Simulation summary

PtCo₂NiB₄ in Pm, No. 6, on the lattice of FeCo2NiB4 by r2SCAN => computed band gap 0.00 eV